First-principles data

Within HSE06, Cd₂CuCsTe₃ (Ama2) is found to have a computed Eg (direct) of 0.95 eV and a computed Eg (with SOC) of 0.88 eV.
Ca₂SbN₃ (C2/m) was studied in r2SCAN, where its computed energy gap equals 1.65 eV.
Re₂Sc₂C₃ (C2/m) was studied in r2SCAN, where its magnetic moment equals 0.00 μB per atom.
Within r2SCAN+rVV10, Re₂Hg₅O₁₀ (P2₁/c) is found to have a formation energy from the elements of -1.15 eV/atom.
Al₂FeLi (Fm-3m) was studied in r2SCAN, where its highest magnetic moment on any atom equals 2.10 μ_B, its spontaneous magnetization equals 0.00 T, its magnitude of the spin polarization at the Fermi level equals 0.0 % and its energy advantage of parallel spin alignment over the best alternative arrangement equals -15 meV per magnetic atom.
Within PBEsol with the coupling to phonons, Mg₄Sc (R-3m) is found to have an electronic heat capacity coefficient γel of 10.20 mJ/(mol K²).
cubic PbCsBr₃ (Pm-3m) was studied in an optimally tuned hybrid (PBE-based, with a spin-orbit correction), where its offset of the lowest direct gap above the band gap, calculated with the optimally tuned hybrid equals 0.00 eV.
Within r2SCAN, GeH (P6₃/mmc) is found to have a CBM effective mass of 0.09 m0.